Calculated properties

crystal  symmetry  functional  calculated lowest direct energy gap with spin–orbit effects [eV]
CsNa₃U₄Mo₂O₂₀  P-1, #2  r2SCAN  1.73
Cd3(TeO3)2Cl2  C2/m  r²SCAN+rVV10  3.16
K₃Cd₂SbO₆  C2/m, #12  r2SCAN  2.52
PtP₄F₁₂  I-43m, #217  r²SCAN+rVV10  5.47
Ac₄O₂S₃F₂  P-3m1, #164  r2SCAN  3.25
K₅AuO₂  Cmcm, #63  r²SCAN+rVV10  0.99
MgTeO₄  P2₁/c, #14  r2SCAN  2.19
Ra₂Zn₂Sb₂O  P6₃/mmc, #194  r²SCAN+rVV10  0.61
Li₂BeSiTe₄  I-4, #82  r²SCAN+rVV10  2.00
Rb8Au2O3  C2/m  r²SCAN+rVV10  0.95
Zn₄Ta₂O₉  P-3c1, #165  r2SCAN  3.61
Ag3TeSe3Cl  R3m  r²SCAN+rVV10  1.35
LiBiW₂O₈  P2/c, #13  r2SCAN  2.36
Zr2PdPtSn2  Pm  r2SCAN  0.73
Cs₂TlAlAs₂  Ibam, #72  r²SCAN+rVV10  0.68
Sr₆BiSb₂I₃  C2/m, #12  r²SCAN+rVV10  1.36
LiTlZrCl6  P-31c  r²SCAN+rVV10  3.20
TlBiSnBr₆  P4₂nm, #102  r²SCAN+rVV10  1.48
Ca3PbS4  Pmmm  r2SCAN  1.80
LiBa₄AuO₆  Cmcm, #63  r2SCAN  2.44
AcTeI  Pmmn  r²SCAN+rVV10  2.28
RbBiBeS₃  P2₁/m, #11  r²SCAN+rVV10  1.82
SrPtUO₆  P-31c, #163  r2SCAN  1.29
Li₃SbS₃  Pna2₁, #33  r2SCAN  2.76
Cs₃CaHg₂F₉  P-3m1, #164  r2SCAN  2.66
LaIn₂GaI₆  R3, #146  r²SCAN+rVV10  2.44
RbIBr₄  C2/c, #15  r²SCAN+rVV10  2.04
ScInSnCl₆  P312, #149  r²SCAN+rVV10  2.83
KCa₂NpO₆  R3, #146  r2SCAN  1.24
La₂AgAlTe₅  Cmc2₁, #36  r²SCAN+rVV10  0.98
Tl₂BiCuCl₆  I4mm, #107  r²SCAN+rVV10  1.23
Sr₃O₂I₂  C2/m, #12  r²SCAN+rVV10  3.28